Compound & Space group & System & Theory & Remark & Result \\
\hline
CsCl-type RhIn & Pm-3m, no. 221 & - & LDA+SOC & - & density of states N(E) averaged over approximately EF ± 0.4 eV 0.508 states/eV per atom \\
CoCuO3 & R-3, no. 148 & - & DFT-r2SCAN & - & volume per atom 9 Å3/atom \\
SeO2 (selenious anhydride) & P212121, no. 19 & indium substituting for selenium, substitution level 1/8 & r2SCAN+D4 & - & net spin magnetization integrated over the cell 1 μB; maximum local spin moment 0.210 μB \\
Cs2SrCdAs2 & P-4m2, no. 115 & germanium substituting for arsenic, substitution level 1/16 & DFT-r2SCAN & - & substitution energy 1.9 eV \\
wurtsalt ZnZrN2 & P3m1, no. 156 & silicon substituting for nitrogen (6-fold site), substitution level 1/18 & r2SCAN+D3(BJ) & - & net spin magnetization integrated over the cell 1 μB; maximum local spin moment 0.268 μB \\
Ta2Si (ditantalum silicide) & I4/mcm, no. 140 & magnesium substituting for tantalum, substitution level 1/16 & r2SCAN+SOC & - & density of states N(E) averaged over approximately EF ± 0.4 eV 0.481 states/eV per atom \\
Si3Te4 & C2/m, no. 12 & - & DFT-PBEsol & - & density of states N(E) averaged over approximately EF ± 0.4 eV 0.316 states/eV per atom \\
Ir3Si & I4/mcm, no. 140 & (101) face, t_film = 6.6 Å & mBEEF & - & density of states N(E) averaged over approximately EF ± 0.2 eV 0.824 states/eV per atom \\
PtAg3 & Pm-3m & Li substituting for Ag, 1 in 24 & DFT-HSE06 & - & substitution energy -0.8 eV \\
Sc5ZrSb6 & C2/m & - & DFT-r2SCAN & - & density of states N(E) averaged over approximately EF ± 0.4 eV 0.283 states/eV per atom \\
chalcopyrite silver aluminum ditelluride & - & ruthenium substituting for silver, substitution level 1/8 & DFT-r2SCAN & - & net spin magnetization integrated over the cell 3 μB; maximum local spin moment 2.147 μB \\
Sn2GeC & C2/m, no. 12 & - & DFT-PBEsol & - & formation energy 0.5 eV/atom \\
MnPt5 & Cmmm, no. 65 & (010) face, t_film = 11.7 Å & PBEsol+DMFT & - & largest paramagnetic-state d-shell local moment at long times 3.915 μB; largest equal-time local magnetic moment of any d shell 4.026 μB \\
NiNb2S6 & C2/m, no. 12 & 2D sheet, 1-layer-thick film & DFT-HSE06 & - & density of states N(E) averaged over approximately EF ± 0.2 eV 0.097 states/eV per atom \\
CsSc2F7 & Cmmm & neutral F interstitial, 30-atom cell & MS-PBEl & - & net spin magnetization integrated over the cell 1 μB; maximum local spin moment 0.466 μB \\
HfPt2Ni & P4/mmm, no. 123 & iron substituting for hafnium, substitution level 1/8 & DFT-PBEsol & - & density of states N(E) averaged over approximately EF ± 0.4 eV 0.406 states/eV per atom; spin polarization around the Fermi energy -29.88 %; net spin magnetization integrated over the cell 4.79 μB; maximum local spin moment 3.408 μB \\
SrPt4Ga2 & P42/mnm, no. 136 & neutral strontium vacancy defect, calculated in a cell of 28 atoms & MGGAC & - & density of states N(E) averaged over approximately EF ± 0.4 eV 0.345 states/eV per atom \\
CaCu4P2 & P42/mnm, no. 136 & (001) face, t_film = 7.5 Å & PET-OMAD-S (machine-learned potential) & - & specific surface energy 1.2 J/m2 \\
LaPd5Al2 & I4/mmm, no. 139 & - & HSEsol & - & density of states N(E) averaged over approximately EF ± 0.2 eV 0.241 states/eV per atom \\
TaNbCN & P63mc, no. 186 & - & DFT-r2SCAN & - & unit-cell edge length a 3.125 Å; lattice parameter c 10.56 Å \\
La2Pd3AuAs4 & P-4m2, no. 115 & neutral interstitial oxygen atom, 30-atom host supercell, chemical potentials taken from the elemental phases & optPBE-vdW & doubtful: it includes the strain energy of another functional's geometry & E_form -2.0 eV \\
KNbO3 & P4mm & Ni substituting for Nb, 25% Ni & rVV10+U & doubtful: the moment doesn't fit the electron count, so bands are partly filled on this k-mesh & net spin magnetization integrated over the cell 2.08 μB; maximum local spin moment 1.246 μB \\
SrMgZn & P4/nmm & (101) surface, 7.9 Å film & PBEsol+D3(BJ) & doubtful: it includes the strain energy of another functional's geometry & specific surface energy 1.0 J/m2 \\
InGa2As3 & P1, no. 1 & lead substituting for indium, substitution level 1/6 & DFT-r2SCAN & doubtful & substitution energy 1.4 eV \\
Ti6IrGe2 & P-62m, no. 189 & - & TASK & - & density of states N(E) averaged over approximately EF ± 0.4 eV 0.889 states/eV per atom \\
Ir2Co & C2/m & (100) surface, 9.3 Å film & DFT-r2SCAN & - & work function φ 5.0 eV \\
CoNiSi & Pnma, no. 62 & (110) face, t_film = 5.9 Å & DFT-PBEsol & - & density of states N(E) averaged over approximately EF ± 0.2 eV 0.968 states/eV per atom; spin polarization around the Fermi energy -39.76 %; maximum local spin moment 1.100 μB \\
HfPdCu & I4mm, no. 107 & - & DFT-PBEsol & - & lowest zone-center optical phonon frequency (negative if imaginary) 140.7 1/cm \\
MgTiN2 & R-3m, no. 166 & (10-10) face, t_film = 3.5 Å & r2SCAN+D3(BJ) & - & calculated minimum direct band gap 1.189 eV \\
Cu4Ge2Te3Se3 & P1 & - & DFT-r2SCAN & - & strong-absorption edge at α = 10 × 10⁴ cm⁻¹ 1.011 eV; reflectance at 589 nm 35.61 %; index of refraction n for 589 nm light 3.230; absorption index k at 589 nm 1.474; index of refraction n for 193 nm light 2.046; absorption index k at 193 nm 1.926 \\
rocksalt yttrium monosulphide & - & (001) face, t_film = 16.4 Å & DFT-r2SCAN & - & specific surface energy 0.7 J/m2 \\
Lu2GeSiO7 & Cm, no. 8 & neutral oxygen vacancy defect (site 3 of 5), 33-atom host supercell, chemical potentials taken from the elemental phases & MACE-MPA-0 (machine-learned potential) & - & E_form 4.6 eV \\